DFT results

At the RPBE level, orthorhombic HfTaTi₂Si₄ (space group #25) (at 9 GPa) shows a near-Fermi-level density of states (DOS, window half-width ≈ 0.2 eV) of 0.547 states/eV per atom. At the PBE+D3(BJ) level, WAsI (space group P-6m2) (at 4 GPa) shows a DOS at the Fermi level of 0.719 states/eV per atom. At the rev-vdW-DF2 level, tetragonal PbGeO₂ (space group #129) shows a mean atomic volume of 17.6 Å^3/atom. At the PBEsol level, tetragonal Pb₃Zr₂Te₇ (space group #139) shows a near-Fermi-level density of states (DOS, window half-width ≈ 0.4 eV) of 0.400 states/eV per atom. At the LDA level, rhombohedral dicalcium nitride (Ca₂N) (space group #166) shows a near-Fermi-level density of states (DOS, window half-width ≈ 0.2 eV) of 0.300 states/eV per atom and a ⟨vF⟩ of 4.544 10⁵ m/s. At the MACE-MPA-0 (machine-learned potential) level, tetragonal FeRu₃Zn₂Si₂ (space group #107) shows a C44 of 92.18 GPa. At the EAM (force field) level, trigonal Fe₃Co₁₀Pt (space group #156) (+1% equibiaxial strain in (0001)) shows an energy difference ΔE with respect to the unstrained lattice of 2.078 meV/atom and an average in-plane normal stress (+ tensile, − compressive) of 2.848 GPa. According to LDA, monoclinic HfMoO₄ (space group #14) has a near-Fermi-level density of states (DOS, window half-width ≈ 0.4 eV) of 0.403 states/eV per atom, a spin polarization P close to the Fermi level of 38.90 % and a maximum spin magnetic moment on a single atom of 1.406 μ_B. According to PBE, cubic Mg₃SnO₄ (space group #221) has a near-Fermi-level density of states (DOS, window half-width ≈ 0.2 eV) of 0.068 states/eV per atom. According to PW91, SrZrPt2Ga2 (space group Imm2) (at 0.5 GPa) has a near-Fermi-level density of states (DOS, window half-width ≈ 0.2 eV) of 0.600 states/eV per atom. According to revPBE, K2SiO3 (space group Cmc21) (remark: doubtful: it includes the strain energy of another functional's geometry) has a formation energy of -2.17 eV/atom. When K2SiO3 (phase not stated) is measured, the formation enthalpy is -365.9 kcal/mol (298 K). According to PBEsol, trigonal PtNi₂Fe₃ (space group #156) (at the lattice parameters of CoNi₂Fe₃) (remark: doubtful: the cells may differ in a second way, such as a distortion that only some of them made, so their differences needn't come from the stated change) has a near-Fermi-level density of states (DOS, window half-width ≈ 0.2 eV) of 1.144 states/eV per atom, a spin polarization P close to the Fermi level of -13.43 % and a maximum spin magnetic moment on a single atom of 2.602 μ_B.